First-principles data

* CuRhO(AsO4) in C2/c: r2SCAN magnetic moment 0.00 μB per atom
* Sc2MnGa8 in P4/mmm: r2SCAN maximum on-site magnetic moment 2.88 Bohr magnetons, magnetization 0.00 T, absolute DOS spin polarization at EF 0.0 %, energy of the lowest non-ferromagnetic order relative to the ferromagnetic state -17 meV per magnetic atom